Calculated properties

1. HfO2(-111) (monoclinic, clean surface), C atom (bonded to 3 H and N; one of 5 alike) of intact adsorbed ZrCp(NMe2)3, at a coverage of 0.76/nm²: HSE06 ΔSCF on r2SCAN+rVV10 geometries (remark: not checked against measurements) ΔBE(C 1s) relative to C bound to 3 H and N in CpZr(NMe2)3 vapor -0.37 eV
2. low-cristobalite SiO2 (101) facet terminated by single silanols at 4.9/nm², C atom (in a molecule with no bond to the surface; bonded to 3 H and C; one of 2 alike) of intact adsorbed SiMe3(NEt2), at a coverage of 0.61/nm²: PBEsol ΔSCF on r2SCAN+rVV10 geometries (remark: not checked against measurements) core-level C 1s binding-energy shift (relative to C bonded to 3 H and C in gaseous SiMe3(NEt2)) -0.07 eV
3. Mo(110), with half a layer of O in threefold hollows (2×1), C atom (in C9H21O3Ti; bonded to 3 H and C; one of 6 alike) of reacted Ti(OiPr)4 (split into C9H21O3Ti (on Mo and O) and C3H7O (on Mo)), coverage 0.55 per nm²: PBEsol ΔSCF on r2SCAN+rVV10 geometries (remark: not checked against measurements; other products may be lower) core-level C 1s binding-energy shift (relative to C bonded to 3 H and C in gaseous Ti(OiPr)4, after adding the adsorbate-free surface's work function) -0.38 eV
4. hydroxylated anatase TiO2(001) surface (4.7 terminal OH/nm²), C atom (in C4H12N, which has no bond to the surface; bonded to 2 H and 2 C; one of 2 alike) of reacted BuNH2 (turned into C4H12N (with H from the slab, with no bond to the surface)), at a coverage of 0.78/nm²: PBEsol ΔSCF on r2SCAN+rVV10 geometries (remark: not checked against measurements; the real surface's full reconstruction is left out; other products may be lower) core-level C 1s binding-energy shift (relative to C bonded to 2 H and 2 C in gaseous BuNH2, a mean over 2 such atoms) 0.05 eV
5. (2×2) adatom and rest-atom reconstruction of bare Si(111), C atom (in C2H5S; bonded to 2 H, C and S) of reacted EtSH (split into C2H5S (on Si) and H (on Si)), at a coverage of 0.65/nm²: HSE06 ΔSCF on r2SCAN+rVV10 geometries (remark: not checked against measurements; the real surface's full reconstruction is left out; other products may be lower) C 1s XPS binding-energy shift relative to C bonded to 2 H, C and S in gas-phase C2H5SH -1.67 eV
6. hydroxylated alpha-phase Al2O3 (0001) with 15.3 × 10¹⁴ bridging OH groups per cm², C atom (in a molecule with no bond to the surface; bonded to H and 2 C; one of 5 alike) of intact adsorbed aniline, at a coverage of 0.73/nm²: HSE06 ΔSCF on r2SCAN+rVV10 geometries (remark: not checked against measurements) core-electron binding-energy shift of C 1s relative to C bonded to H and 2 C in aniline vapour, averaged over 5 such atoms -0.55 eV
7. hydroxylated monoclinic ZrO2(-111) surface (4.5 bridging OH/nm²), C atom (bonded to 3 H and N; C-N 1.42 Å) of intact adsorbed Ta(NMe2)5, at a coverage of 0.75/nm²: HSE06 ΔSCF on r2SCAN+rVV10 geometries (remark: not checked against measurements; at best metastable, as a reacted form is lower; a bond of the surface opens) shift of the C 1s binding energy relative to C bonded to 3 H and N in gaseous Ta(NMe2)5 -0.87 eV
8. clean Ge(100)-p(2×2) with buckled dimers, C atom (bonded to H and 2 C, and to Ge of the surface) of intact adsorbed RuCp2, at a coverage of 0.78/nm²: r2SCAN ΔSCF on r2SCAN+rVV10 geometries (remark: not checked against measurements; partly dissociated, with a bond stretched by over 18%) core-level C 1s binding-energy shift (relative to C bonded to H, 2 C and Ru in gaseous RuCp2) -1.11 eV, initial-state part of the C 1s shift (relative to C bonded to H, 2 C and Ru in gaseous RuCp2) 0.82 eV, final-state (screening) part of the C 1s shift (relative to C bonded to H, 2 C and Ru in gaseous RuCp2) -1.93 eV